{"formula": "In2Ga2AsBi3", "sg": "Pmm2", "xc": "DFT (PBEsol)", "bulk modulus [GPa]": 43}
{"formula": "Ge2 Ni1 Ru1", "sg": "P4/mmm", "xc": "MACE-MPA-0 (machine-learned potential)", "bulk modulus [GPa]": 175}
{"formula": "Be4 Cd1 Te5", "sg": "I-4m2", "xc": "PET-MAD-S 1.6 (machine-learned potential)", "bulk modulus [GPa]": 51}
{"formula": "LiTiCu4", "sg": "F-43m", "xc": "DFT (PBEsol)", "bulk modulus [GPa]": 124}
{"formula": "K3Ta2BiO9", "sg": "P-3m1", "xc": "DFT (PBEsol)", "bulk modulus [GPa]": 168}
{"formula": "Co2 Mg1 Nb1", "sg": "P4/mmm", "xc": "HSEsol", "bulk modulus [GPa]": 103}
{"formula": "KHBr2", "sg": "R-3m", "xc": "DFT (PBEsol)", "bulk modulus [GPa]": 10}
{"formula": "Co1 Pt7", "sg": "Fm-3m", "xc": "DFT (PBEsol)", "bulk modulus [GPa]": 277}
{"formula": "S1 Se5 Zn6", "sg": "P31m", "xc": "DFT (PBEsol)", "bulk modulus [GPa]": 67}
{"formula": "YFe2GeSi", "sg": "I4mm", "xc": "PET-OMat-S (machine-learned potential)", "bulk modulus [GPa]": 124}
{"formula": "Bi5 O12 Sb1 W1", "sg": "P1", "xc": "MACE-MPA-0 (machine-learned potential)", "bulk modulus [GPa]": 67}
{"formula": "ordered ZrTe0.5S0.5", "sg": "Pmc21", "xc": "HSE06 hybrid DFT", "bulk modulus [GPa]": 88}
{"formula": "YVN2", "sg": "P63/mmc", "xc": "DFT (PBEsol)", "bulk modulus [GPa]": 236}
{"formula": "Li1 Zr5", "sg": "P4/mmm", "xc": "DFT (PBEsol)", "bulk modulus [GPa]": 59}
{"formula": "Cu4 Hg3 La2 Zn1", "sg": "C222", "xc": "PET-OMat-S (machine-learned potential)", "bulk modulus [GPa]": 71}
{"formula": "Ag3 Ga1 In2 O6", "sg": "C2/m", "xc": "MACE-MPA-0 (machine-learned potential)", "bulk modulus [GPa]": 109}
{"formula": "Ag1 Cd3 Ta6", "sg": "Amm2", "xc": "DFT (PBEsol)", "bulk modulus [GPa]": 140}
{"formula": "Al1 Ga2 N4 Sc1", "sg": "P-42m", "xc": "PET-OMat-S (machine-learned potential)", "bulk modulus [GPa]": 160}
{"formula": "Ag2 Se2 Sr1", "sg": "P-3m1", "xc": "SevenNet-0 (machine-learned potential)", "bulk modulus [GPa]": 46}
{"formula": "F6 Pb1 W1", "sg": "Fm-3m", "xc": "DFT (PBEsol)", "bulk modulus [GPa]": 51}
{"formula": "La3GdY4Bi4", "sg": "C2/m", "xc": "SevenNet-0 (machine-learned potential)", "bulk modulus [GPa]": 55}
{"formula": "barium aluminum niobate", "sg": "P4/mmm", "xc": "DFT (PBEsol)", "bulk modulus [GPa]": 169}
{"formula": "Pd1 Zr8", "sg": "I4/mmm", "xc": "DFT (PBEsol)", "bulk modulus [GPa]": 105}
{"formula": "Hf1 Mo1 N2 Zr1", "sg": "R3m", "xc": "DFT (PBEsol)", "bulk modulus [GPa]": 250}